formula	space group	method	HSE06-calculated overall uniaxial share of spin polarisation at the valence band edge [%]	HSE06 VBM valley splitting [meV]	Rashba contribution to the spin texture at the valence band edge (HSE06) [%]
AuGaSe2	Cc, no. 9	HSE06 with spin-orbit coupling	65	0.000	91